Calculated properties

With r²SCAN, we obtain for Na12V4O15(O2) (Pm) an average volume per atom of 14.3 Å³/atom.

With r²SCAN, we obtain for LiMgNi2Al3 (I4mm) a net spin moment of 0.00 μB/atom.